Q: What does r²SCAN give for F at the Σ3 symmetric tilt boundary with (112) boundary plane and [1-10] tilt axis in fcc Al (substituting for Al 0.9 Å from the boundary plane, one solute atom per 0.78 nm²) (remark: this method missed its lab check; the solute relaxes over 1 Å off that site)?
A: The segregation energy from its most stable form, off the lattice sites beside an empty Al site, in bulk Al (negative if bound) is -0.53 eV.